Calculations on an ordered monolayer of the amine C10H6F17N (R-NH2 → RNH2*, R = 1H,1H,2H,2H-perfluorodecyl) on clean Co(0001) single-crystal surface with optB88-vdW on rev-vdW-DF2 geometries (remark: not checked against measurements; a small difference, which magnifies errors) yield a reaction energy per additional molecule as coverage goes from 2.72 to 3.17 nm⁻² (negative if favourable) of -2.5 eV and a reaction energy per additional molecule as coverage goes from 3.17 to 3.81 nm⁻² (negative if favourable) of -1.9 eV.
Calculations on an ordered monolayer of the sulfonic acid C8H18O3S (R-SO3H → RSO3* + H*, R = octyl, H* on a surface anion) on bare (10-10)-oriented AlN surface with BEEF-vdW on rev-vdW-DF2 geometries (remark: not checked against measurements; a small difference, which magnifies errors) yield a reaction energy per additional molecule as coverage goes from 2.59 to 3.24 nm⁻² (negative if favourable) of -5.6 eV and a reaction energy per additional molecule as coverage goes from 3.24 to 4.32 nm⁻² (negative if favourable) of -2.5 eV.
Calculations on an ordered monolayer of the sulfonic acid C4H10O3S (R-SO3H → RSO3* + ½ H2, R = butyl) on clean Ag(111) single-crystal surface with rev-vdW-DF2 (remark: not checked against measurements; a small difference, which magnifies errors) yield a reaction energy per additional molecule as coverage goes from 3.47 to 3.97 nm⁻² (negative if favourable) of -1.6 eV and a reaction energy per additional molecule as coverage goes from 3.97 to 4.63 nm⁻² (negative if favourable) of -0.8 eV.
Calculations on an ordered monolayer of the sulfonic acid C12H26O3S (R-SO3H → RSO3* + H*, R = dodecyl, H* on a surface anion) on bare TiO2(110) in the rutile structure with BEEF-vdW on rev-vdW-DF2 geometries (remark: not checked against measurements; sensitive to the slab's thickness; a small difference, which magnifies errors) yield a reaction energy per additional molecule as coverage goes from 2.61 to 3.49 nm⁻² (negative if favourable) of -1.4 eV.
With r2SCAN+rVV10 on rev-vdW-DF2 geometries, we obtain for an ordered monolayer of the carboxylic acid C12H25NO2 (R-COOH → RCOO* + ½ H2, R = 11-aminoundecyl) on bare Ru(0001) (remark: not checked against measurements; a small difference, which magnifies errors) a reaction energy per additional molecule as coverage goes from 3.97 to 4.54 nm⁻² (negative if favourable) of -2.8 eV and a reaction energy per additional molecule as coverage goes from 4.54 to 5.29 nm⁻² (negative if favourable) of -1.8 eV.
With optB88-vdW on rev-vdW-DF2 geometries, we obtain for an ordered monolayer of the sulfonic acid C8H18O3S (R-SO3H → RSO3* + ½ H2, R = octyl) on bare Pt(111) (remark: not checked against measurements; a small difference, which magnifies errors; at one density or more, includes a rearrangement of the surface) a reaction energy per additional molecule as coverage goes from 3.75 to 4.28 nm⁻² (negative if favourable) of -2.1 eV and a reaction energy per additional molecule as coverage goes from 4.28 to 5.00 nm⁻² (negative if favourable) of -0.8 eV.
Calculations on an ordered monolayer of the thiol C12H10S (R-SH → RS* + ½ H2, R = biphenyl-4-yl) on bare Ta(110) with r2SCAN+rVV10 on rev-vdW-DF2 geometries (remark: not checked against measurements; a small difference, which magnifies errors; at one density or more, a packing with broken molecules is lower, so the layer may not last) yield a reaction energy per additional molecule as coverage goes from 3.72 to 4.35 nm⁻² (negative if favourable) of -3.6 eV.
Calculations on an ordered monolayer of the amine C4H11N (R-NH2 → RNH2*, R = butyl) on clean Ni(111) single-crystal surface with r2SCAN+rVV10 on rev-vdW-DF2 geometries (remark: not checked against measurements; a small difference, which magnifies errors) yield a reaction energy per additional molecule as coverage goes from 3.85 to 4.81 nm⁻² (negative if favourable) of -1.0 eV and a reaction energy per additional molecule as coverage goes from 4.81 to 5.50 nm⁻² (negative if favourable) of -0.6 eV.
With rev-vdW-DF2, we obtain for an ordered monolayer of the carboxylic acid C12H24O3 (R-COOH → RCOO* + ½ H2, R = 11-hydroxyundecyl) on clean Al(111) single-crystal surface (remark: not checked against measurements; a thicker slab binds a little more weakly; a small difference, which magnifies errors) a reaction energy per additional molecule as coverage goes from 3.63 to 4.15 nm⁻² (negative if favourable) of -2.6 eV and a reaction energy per additional molecule as coverage goes from 4.15 to 4.84 nm⁻² (negative if favourable) of -2.7 eV.
With rev-vdW-DF2, we obtain for an ordered monolayer of the amine C8H19N (R-NH2 → RNH2*, R = octyl) on bare GeO2(110) in the rutile structure (remark: not checked against measurements; sensitive to the slab's thickness; a small difference, which magnifies errors) a reaction energy per additional molecule as coverage goes from 2.80 to 3.74 nm⁻² (negative if favourable) of -1.3 eV.
With r2SCAN+rVV10 on rev-vdW-DF2 geometries, we obtain for an ordered monolayer of the phosphonic acid C7H9O3P (R-PO(OH)2 → RPO3H* + H*, R = benzyl, H* on a surface anion) on bare SnO2(110) in the rutile structure (remark: not checked against measurements; sensitive to the slab's thickness; a small difference, which magnifies errors; at one density or more, a proton has passed between the heads, so the equation gives their average form; at one density or more, protons moved, so the layer isn't quite the equation's product) a reaction energy per additional molecule as coverage goes from 2.33 to 3.11 nm⁻² (negative if favourable) of -2.3 eV.
With rev-vdW-DF2, we obtain for an ordered monolayer of the carboxylic acid C9H18O2 (R-COOH → RCOO* + ½ H2, R = octyl) on bare Ir(111) (remark: not checked against measurements; a thicker slab probably binds a little more strongly; a small difference, which magnifies errors) a reaction energy per additional molecule as coverage goes from 3.93 to 4.49 nm⁻² (negative if favourable) of -1.3 eV and a reaction energy per additional molecule as coverage goes from 4.49 to 5.24 nm⁻² (negative if favourable) of -1.2 eV.
Calculations on an ordered monolayer of the carboxylic acid C11H5F17O2 (R-COOH → RCOO* + H*, R = 1H,1H,2H,2H-perfluorodecyl, H* on a surface anion) on bare tetragonal SrTiO3(001), TiO2-ended with rev-vdW-DF2 (remark: not checked against measurements; a small difference, which magnifies errors) yield a reaction energy per additional molecule as coverage goes from 1.65 to 2.20 nm⁻² (negative if favourable) of -1.9 eV and a reaction energy per additional molecule as coverage goes from 2.20 to 3.30 nm⁻² (negative if favourable) of -2.9 eV.